Simulation summary

| formula | space group | case | theory | computed bandgap [eV] | measured |
|---|---|---|---|---|---|
| V₃Sn | Pm-3n, No. 223 | in the unit cell of Nb₃Sn | r²SCAN | 0.00 | unstrained V3Sn (A15, Pm-3n): band gap = 0 eV (a metal, no gap) |